Computed values

Q: What does DFT (r2SCAN) give for DyAlCO (R-3m) (no spin)?
A: The E_f is -1.86 eV per atom.

Q: What does r²SCAN+rVV10 give for AgHg2BSe4 (I-42m, tetragonal)?
A: The E_f is -0.17 eV per atom.

Task: estimate the rev-vdW-DF2 result for α-quartz BeF2 (P3121).
Answer: E_f -3.36 eV per atom
Measurements on it find a formation enthalpy of -3.5474 eV/atom (quartz type, 298 K).

Task: estimate the DFT (r2SCAN) result for Y2IrGe (P2_1/m, monoclinic).
Answer: E_f -0.94 eV per atom

Q: What does DFT (r2SCAN) give for AgAlBr4 (P-42c, tetragonal)?
A: The E_f is -1.03 eV per atom.

Task: estimate the r²SCAN+U result for YMoO3 (Pnma, orthorhombic).
Answer: E_f -2.96 eV per atom

Q: What does hybrid DFT (HSE06) give for Ca14HgZnO16 (P4/mmm, tetragonal)?
A: The E_f is -2.71 eV per atom.

Q: What does DFT (r2SCAN) give for Pr2AgSi3 (Imm2, orthorhombic)?
A: The E_f is -0.69 eV per atom.

Q: What does hybrid DFT (HSE06) give for Ca2Y2O5 (Cmce)?
A: The E_f is -3.27 eV per atom.

Q: What does r²SCAN+rVV10 give for rhombohedral As?
A: The E_f is 0.00 eV per atom.
In the lab, As (yellow) shows a formation enthalpy of 15 kJ/mol (298 K, relative to grey As).

Q: What does DFT (r2SCAN) give for Mo3NiB3 (Cmcm, orthorhombic)?
A: The E_f is -0.51 eV per atom.

Task: estimate the DFT (r2SCAN) result for Rb2NdP5O15 (Cc, monoclinic).
Answer: E_f -2.61 eV per atom